| crystal | symmetry | case | functional | remark | result |
|---|---|---|---|---|---|
| beta-Ga2O3 | - | N–vacancy defect pair (N_O–V_Ga), on the Ga site with 4 O neighbours at a mean 1.84 Å and the O site with 3 Ga neighbours at a mean 1.91 Å, net spin 1 μB at charge +3 and 0 μB at charge +2, in a metastable form at charge +2 | HISS | one charge is never the lowest (negative U); the same atoms are lower as another defect; it has rearranged away from the named sites; such barriers missed their lab check, and real ones can be far lower | classical barrier for electron capture at charge state +3 (configuration-coordinate diagram) 0.06 eV; Marcus barrier for electron capture in charge state +3 0.06 eV |
| molybdenum replacing one tantalum atom 0.9 Å below the nitrogen-terminated (10-11) face of ε-phase TaN | - | - | rev-vdW-DF2 | this method missed its lab check on pure metals | substitutional formation energy E_form (Mo supplied by solid molybdenum, Ta removed to solid tantalum) 1.20 eV; impurity segregation energy, E(this site) − E(same site type 3.3 Å deep) -0.03 eV |
| anatase TiO2(001) with a terminal hydroxyl coverage of 4.7 OH/nm² | - | reaction O-H* + Ti(OtBu)4 → O-Ti(OtBu)3* + tBuOH (first ligand exchange), 1.28 nm² cell | ωB97M-V//r2SCAN+rVV10 | not checked against measurements | reaction energy from separated reactants to separated products -1.20 eV |
| H-capped In0.5Ga0.5P(001)-(2×2) | - | band of the P-P stretch of PH2 bonded to P (one mode per cell) at the reacting site after the step PH3(g) + H* → PH2* + H2(g) (at a surface P atom; with one H on each dimer), 1.3 nm² cell | PBEsol | the product may have lower forms | average length of the stretching bonds 2.193 Å |
| Al1 As1 | - | C–O defect pair (C_As–O_As), charge 0, Cs symmetry, local vibrational mode: the 11th highest of 12 found about its light atoms, in a phonon gap | r²SCAN | further local modes may be missing | modal KE fraction (nearby As, 3rd highest value of 4) 0.07; normalized kinetic energy distribution (KED) weight of the As atom contributing 4th most to the mode out of 4 nearby 0.06 |
| rearranged form of bare β-Si3N4(0001), after replacing 0.7 N per nm² by 3 Br each | - | reaction N(surface) + 3/2 Br2(g) → 3 Br(surface) + 1/2 N2(g), 1.50 nm² cell | RPBE//r2SCAN+rVV10 | not checked against measurements; a rebuilt layer, which a real surface needn't reach; its edge-sharing tetrahedra may be unusually reactive | cumulative average reaction energy up to this coverage, starting from zero -5.67 eV |
| monoclinic HfO2 | P21/c | Sn on Hf's site next to interstitial Cu, charge +2, spin 1/2, about C1 symmetry, nucleus: Cu with 4 O at 1.90 to 1.93 Å, 1 Sn at 2.53 Å and 1 Hf at 2.56 Å, part of the defect and with the most spin | DD-PBE0 on HSE06 geometries | not checked against measurements | e²Qq/h for ⁶³Cu 20.6 MHz |
| an isolated pair of neutral La and Pb atoms | - | lowest electronic state found, relative to the separate atoms | scalar-relativistic PBE0 | not checked against measurements; lacks spin-orbit coupling, which matters here | pair interaction energy at an interatomic distance of 1.2 Å 165.8 eV; pair interaction energy at an interatomic distance of 1.3 Å 112.9 eV; pair interaction energy at an interatomic distance of 1.4 Å 77.95 eV; pair interaction energy at an interatomic distance of 1.5 Å 54.11 eV; pair interaction energy at an interatomic distance of 1.6 Å 37.46 eV; pair interaction energy at an interatomic distance of 1.8 Å 17.18 eV |
| amorphous In-Zn oxide (In:Zn = 5:1) | - | O atom (of those within 4 Å) whose 1s level changes most at an O vacancy (charge 0) | r2SCAN with a full core hole | such values missed their lab check; a learned potential made the glass; most sites may ionize in a larger cell; some sites aren't minima in HSE06; some sites include a lasting rearrangement of the glass | mean O K-edge XAS centroid shift over 21 sites, relative to the same atom in the defect-free structure -0.02 eV; O K-edge XANES centroid shift vs. the same atom without the defect (min of 21 sites) -0.49 eV; O K-edge absorption centroid shift relative to the same atom without the defect, maximum over 21 sites 0.41 eV; 1σ width of the distribution of O K-edge absorption centroid shifts over 21 sites 0.25 eV; shift in the centre of gravity of the O K-edge absorption with respect to the same atom in the absence of the defect, mean across the 3 sites with 2 In and 2 Zn bonded neighbours 0.02 eV; average defect-induced shift in the spectral centroid of the O K edge, same atom with and without the defect, for the 4 absorbing sites bonded to 3 In 0.14 eV |
| ordered Hf0.5Zr0.5O2 | Pc | Cr dopant on a Hf site, net spin 2 μB at charge 0 and 3 μB at charge -1 | DD-r2SCAN | the host also self-traps holes; such barriers missed their lab check, and real ones can be far lower | Eb,p (classical, CC diagram, q = -1 before capture) 0.12 eV; Marcus hole-capture barrier, q = -1 0.05 eV |
| Mo1 P1 | P-6m2 | Ge dopant on a Mo site | RPBE on r2SCAN geometries | not checked against measurements | heat of solution of germanium (references: bulk Ge and bulk Mo) 3.84 eV |
| cleavage of the Si–O bond by aqueous OH⁻ in the SiF3-OSiH3 cluster model of SiO2 | - | no further explicit waters, etchant at 1 mol/L, associative path | PBE0-D3(BJ)/SMD//B3LYP-D4 | this method missed its lab check; the change with temperature is unreliable; with so few waters the barrier may be far off | log10(k_Eyring/s⁻¹) per bond at 80 °C with 1 mol/L etchant -0.1 |